Calculations on Mn3Co4Pt (P-4m2) with PBEsol (remark: doubtful) yield a formation energy of -0.06 eV/atom.